First-principles data

[r²SCAN] CaV4O9 (space group P4/n): net magnetic moment μ = 0.28 μ_B/atom